{"formula": "W4Pt5Cu", "sg": "P4/mmm", "case": "(110) surface, 7.7 Å film", "xc": "PBEsol", "electronic DOS in a window of about ±0.2 eV centered on the Fermi energy [states/eV per atom]": 0.729}
{"formula": "ScZn₈Zr₃", "sg": "P3m1, #156", "case": "Mg atom occupying a Zr lattice site (MgZr) (next to 12 Zn and 4 Zr), 1 of 9 replaced", "xc": "PET-OMAD-S (machine-learned potential)", "substitution energy E_sub [eV]": 0.44}
{"formula": "AuBr₃K", "sg": "C2/m, #12", "case": "(1 0 0) surface, 21.5-Å-thick slab", "xc": "PBEsol", "calculated E_gap [eV]": 0.44}
{"formula": "pyrochlore Eu₂O₇Sn₂", "case": "neutral O vacancy (VO) (next to 4 Eu), 44-atom cell, chemical potentials of the pure elements", "xc": "SevenNet-l3i5 (machine-learned potential)", "formation energy E_f [eV]": 2.50}
{"formula": "NP₇Sn₄", "sg": "R3, #146", "xc": "SG4", "remark": "doubtful: it includes the strain energy of another functional's geometry", "formation energy per atom [eV atom⁻¹]": 0.05}
{"formula": "Br₂Cl₂Mo", "sg": "C2/m, #12", "xc": "rVV10", "incompressibility [GPa]": 25}
{"formula": "Sr3ReO6", "sg": "I4/m", "xc": "r2SCAN", "mass density [g/cm3]": 6.171, "⟨dNN⟩ [Å]": 2.098, "length of lattice vector a [Å]": 5.837, "cell length c [Å]": 8.609, "average bond length from Sr to its 6 closest atoms [Å]": 2.605}
{"formula": "wurtzite MgSe", "sg": "P6₃mc, #186", "case": "P atom occupying a Se lattice site (PSe), 1 of 24 replaced", "xc": "PBEsol", "substitution energy E_sub [eV]": 3.02}